First-principles data

| Crystal | Case | Functional | Remark | (+1/0) charge transition level above the VBM of amorphous InGaZnO4 [eV] |
|---|---|---|---|---|
| O vacancy decorated with NH near the interface of amorphous SiO2 on amorphous InGaZnO4 | 2.2 Å into the a-InGaZnO4 from interface 1 | TASK | one site in one model; one charge is only metastable; the glass itself may hold the carrier; the same calculation in HSE06 missed its lab check | -0.07 |